Simulation summary

With ωB97M-V//ωB97X-D3(BJ), we obtain for the gas-phase silylation Rh(EtCp)(cod) + SiH4 → Rh(SiH3)(cod) + EtCpH (EtCpH: 1-ethylcyclopentadiene, cod: 1,5-cyclooctadiene) a Eckart tunneling factor at the highest transition state (100 °C) of 1, a Eckart tunneling factor at the highest transition state (200 °C) of 1, a Eckart tunneling factor at the highest transition state (300 °C) of 1 and a Eckart tunneling factor at the highest transition state (400 °C) of 1. With ωB97M-V//ωB97X-D3(BJ) (ωB97X-V for some structures), we obtain for the gas-phase ligand-exchange reaction MoO(CH3)2Cl2 + Al(CH3)3 → MoO(CH3)3Cl + Al(CH3)2Cl a Eckart tunneling factor at the highest transition state (100 °C) of 1, a Eckart tunneling factor at the highest transition state (200 °C) of 1, a Eckart tunneling factor at the highest transition state (300 °C) of 1 and a Eckart tunneling factor at the highest transition state (400 °C) of 1. Calculations on Zn(C2H5)2 + NH2 → Zn(CH3CH)(C2H5) + NH3 (abstraction, gas phase) with ωB97M-V//ωB97X-D3(BJ) yield a Eckart tunneling factor at the highest transition state (100 °C) of 4.4, a Eckart tunneling factor at the highest transition state (200 °C) of 2.5, a Eckart tunneling factor at the highest transition state (300 °C) of 1.9 and a Eckart tunneling factor at the highest transition state (400 °C) of 1.6. With ωB97M-V//ωB97X-D3(BJ), we obtain for the gas-phase protolysis TiI4 + CH3C(O)OH → Ti(CH3C(O)O)I3 + HI a Eckart tunneling factor at the highest transition state (100 °C) of 1, a Eckart tunneling factor at the highest transition state (200 °C) of 1, a Eckart tunneling factor at the highest transition state (300 °C) of 1 and a Eckart tunneling factor at the highest transition state (400 °C) of 1. With ωB97M-V//ωB97X-D3(BJ) (ωB97X-V for some structures), we obtain for the gas-phase ligand-exchange reaction WH(O)F3 + SiH4 → WH2(O)F2 + SiH3F a Eckart tunneling factor at the highest transition state (100 °C) of 1, a Eckart tunneling factor at the highest transition state (200 °C) of 1, a Eckart tunneling factor at the highest transition state (300 °C) of 1 and a Eckart tunneling factor at the highest transition state (400 °C) of 1. With ωB97M-V//ωB97X-D3(BJ), we obtain for the protolysis reaction ReCl5(g) + CH3CH(CH3)OH(g) → Re(CH3CH(CH3)O)Cl4(g) + HCl(g) a Eckart tunneling factor at the highest transition state (100 °C) of 1, a Eckart tunneling factor at the highest transition state (200 °C) of 1, a Eckart tunneling factor at the highest transition state (300 °C) of 1 and a Eckart tunneling factor at the highest transition state (400 °C) of 1. Calculations on the gas-phase oxidative addition Ru(CH3)Cp(CO) + CH3OH → RuH(CH3O)(CH3)Cp(CO) with ωB97M-V//ωB97X-D3(BJ) yield a Eckart tunneling factor at the highest transition state (100 °C) of 1.9, a Eckart tunneling factor at the highest transition state (200 °C) of 1.5, a Eckart tunneling factor at the highest transition state (300 °C) of 1.3 and a Eckart tunneling factor at the highest transition state (400 °C) of 1.2. With ωB97M-V//ωB97X-D3(BJ), we obtain for SiCl(CH3)3 + CH3 → SiCl(CH2)(CH3)2 + CH4 (abstraction, gas phase) a Eckart tunneling factor at the highest transition state (100 °C) of 13, a Eckart tunneling factor at the highest transition state (200 °C) of 4.3, a Eckart tunneling factor at the highest transition state (300 °C) of 2.6 and a Eckart tunneling factor at the highest transition state (400 °C) of 2.